{"formula": "MoOCl3* on CH3-precovered Mo(110), 7.1 CH3 nm⁻²", "case": "surface cell area 1.12 nm²", "xc": "optB88-vdW//rev-vdW-DF2", "remark": "the same calculation in rev-vdW-DF2 missed its lab check on clean surfaces; the layer rearranges into a higher form than its reference, and a lower one may exist", "adsorption energy E_ads (negative = bound) [eV]": -2.67}